Calculated properties

At the HISS level, a Si dangling bond (backed by three Si, a centre of the Pb family) near the interface of interface between SiO₂ and Si(001) in model 2 (at a depth of 1.3 Å in the Si from interface 2) (remark: one site in one model; one charge is only metastable; the same calculation in HSE06 failed its lab check) shows a defect level (+1/0) above E_V of silicon of -0.07 eV.